{"compound": "CuLa3O6", "space_group": "P2/m", "method": "r2SCAN+U", "Wulff shape elongation": 1.01, "equilibrium crystal shape (ECS) flatness": 1.26, "Wulff area fraction of the main facet family [%]": 54, "area-averaged γ of the equilibrium crystal shape (ECS) [J/m2]": 0.90, "E_f of a 5 nm nanoparticle [eV atom⁻¹]": -2.912, "Wulff crystal sphericity": 0.88}